Simulation summary

Q: What does r2SCAN give for UFeGa5 (space group P4/mmm)?
A: The energy of formation is -0.31 eV per atom.

Q: What does r²SCAN+rVV10 give for C15H9NO2 (space group P-1)?
A: The energy of formation is -0.05 eV per atom.

Q: What does r²SCAN+rVV10 give for NaGa2I8 (space group C2/m)?
A: The energy of formation is -0.61 eV per atom.

Task: estimate the r2SCAN result for Y2Sc3Si4 (space group P21/c).
Answer: energy of formation -0.89 eV per atom

Task: estimate the r2SCAN result for TiVRu (space group P3m1).
Answer: energy of formation -0.49 eV per atom

Task: estimate the r²SCAN+U result for AgPuF6 (space group P-31c).
Answer: energy of formation -2.84 eV per atom

Q: What does r2SCAN give for La3Ga5 (space group Cmcm)?
A: The energy of formation is -0.73 eV per atom.

Q: What does r2SCAN give for LaAuSi3 (space group P2/m)?
A: The energy of formation is -0.50 eV per atom.

Task: estimate the r²SCAN+rVV10 result for Y2TeS (space group R-3m).
Answer: energy of formation -1.95 eV per atom

Q: What does r2SCAN give for LaMgNi2Ga2 (space group P-3m1)?
A: The energy of formation is -0.49 eV per atom.

Task: estimate the r2SCAN result for Li3Cr2ZrS6 (space group C2/m).
Answer: energy of formation -1.42 eV per atom

Q: What does r²SCAN+rVV10 give for RaPbF4 (space group P4/nmm)?
A: The energy of formation is -3.34 eV per atom.